At the rev-vdW-DF2 level, Hf3S3Se2Te (Cm) (on the lattice of Mo3S3Se2Te) shows a near-Fermi-level density of states (DOS, window half-width ≈ 0.2 eV) of 0.512 states/eV per atom.